Simulation summary

With r2SCAN, we obtain for a Ga atom (bonded to 4 O; 2.40 Å from the defect) at interstitial H (charge +1; as a hydroxyl; nearest metals Ga at 2.4 Å, Zn at 2.5 Å, Ga at 3.0 Å, Ga at 3.1 Å and Ga at 3.2 Å) in amorphous Ga-Zn-O with Ga:Zn = 5:1 (remark: not checked against measurements; a learned potential made the glass; without the cell's charged background, about 0.2 eV higher per unit of positive charge; with the core hole its sign may differ) an initial-state Ga 1s binding-energy shift (relative to its element's mean in the defect-free film) of 0.10 eV and an initial-state Ga 1s binding-energy shift (relative to the same atom without the defect) of 0.50 eV.